The etch step (*Si)2SiBr2 + Br(g) → (*Si)SiBr3 + *Si• (Br• breaking the Si-Si back bond; once the site has reacted with 1 HBr) on (2×1) Si(100) with H on every dimer atom, one each (periodic surface cell, 1.18 nm² in area) was studied in r2SCAN+rVV10 (remark: a structure isn't fully relaxed; its electronic state is in doubt), where its ΔE_ZPE for the forward barrier, taken from the beginning of the path equals 0.00 eV.